DFT results

Crystal; System; Theory; Remark; Result
(101)-oriented alpha-cristobalite SiO2 with a silanol number of 4.9 OH/nm2 (all single silanols); "reaction Y-O-H* + InMe3 → Y-O-InMe2* + CH4 (next cycle's ligand exchange; following O-H* + YCp3 → O-Y(C5H5)2* + CpH and then O-Y(C5H5)2* + H2O → O-Y(C5H5)(OH)* + CpH and then O-Y(C5H5)(OH)* + H2O → O-Y(OH)2* + CpH; the grafted Y is bonded to three O and one OH of the surface), cell area 1.63 nm²"; r2SCAN+rVV10; "a surface group had already gained or lost an atom, unlike in the equation; the reference surface relaxed to a lower form; the starting fragment isn't quite the equation's"; In–O interatomic distance for the new bond in the product structure 2.06 Å
hydroxylated wurtzite ZnO(0001), with 5.6 bridging OH per nm²; "reaction O-In(acac)2* + H2O → O-In(OH)(acac)* + Hacac (co-reactant's ligand exchange; following O-H* + In(acac)3 → O-In(acac)2* + Hacac; the grafted In is bonded to one O and one OH of the surface), 1.08 nm² cell"; r2SCAN+rVV10; the polar slab has an unscreened field; "interatomic distance of the newly created In-O bond in the reaction product 2.13 Å; interatomic distance of the newly created H-O bond in the reaction product 0.96 Å"